First-principles data

Crystal & Case & Theory & Remark & Principal component of A(¹⁷⁷Hf) with the smallest absolute value [MHz] & ¹⁷⁷Hf A-tensor eigenvalue of intermediate magnitude [MHz] & Largest-magnitude principal value of the ¹⁷⁷Hf hyperfine tensor [MHz] \\
\hline
monoclinic hafnia & W_Hf-Sr_Hf pair, charge +1, spin 1/2, about C1 symmetry, nucleus: Hf with 7 O at 2.01 to 2.49 Å, 2.03 Å from the atom with the most spin & HSE & this charge is never the stable one; the isotropic part lacks core polarization & -22.1 & -22.8 & -25.1 \\